First-principles data

Measurements on SrWO4 (I41/a) find a bulk modulus of 64 GPa. Calculations on scheelite SrWO4 (space group I41/a) with r²SCAN+rVV10 yield a bulk modulus of 78 GPa.

With r²SCAN, we obtain for tetragonal Th-Co-In compound Th2Co2In (space group P4/mbm) a bulk modulus of 106 GPa.

With r²SCAN, we obtain for hexagonal Ru-Be compound RuBe3 (space group P63/mmc) a bulk modulus of 175 GPa.

With r²SCAN+rVV10, we obtain for tetragonal indium tin bismuth telluride In4SnBi2Te (space group P-42m) a bulk modulus of 38 GPa.

With PBEsol, we obtain for La4Os12Ir3As49 (space group R-3) a bulk modulus of 141 GPa.

With r²SCAN, we obtain for triclinic Na8Mg9Al6SiP16 (space group P1) a bulk modulus of 45 GPa.

With r²SCAN, we obtain for monoclinic lutetium carbide Lu3C2 (space group C2/m) a bulk modulus of 88 GPa.

With r²SCAN, we obtain for Cr4O3(AsO4)2 (space group P-1) a bulk modulus of 148 GPa.

Calculations on monoclinic iridium platinum germanide IrPt3Ge4 (space group P21/m) with r²SCAN yield a bulk modulus of 172 GPa.

Calculations on Ba4CrGeS8 (space group Pmc21) with r²SCAN yield a bulk modulus of 36 GPa.

Calculations on orthorhombic tungsten chromium cobalt boride WCrCo2B2 (space group Pmn21) with r²SCAN yield a bulk modulus of 290 GPa.

With r²SCAN, we obtain for trigonal hafnium aluminum boride Hf9Al8B12 (space group P-3m1) a bulk modulus of 154 GPa.

Calculations on tetragonal KSr2HfTi2ON5 (space group P4/nmm) with r²SCAN yield a bulk modulus of 109 GPa.

Calculations on triclinic ZnGaAlTeSe3 (space group P1) with r²SCAN+rVV10 yield a bulk modulus of 44 GPa.

Calculations on tetragonal Sc-V-Ga compound ScVGa4 (space group I-4m2) with r²SCAN yield a bulk modulus of 88 GPa.

With r²SCAN, we obtain for hexagonal Ti9Ge2N8 (space group P63/mmc) a bulk modulus of 241 GPa.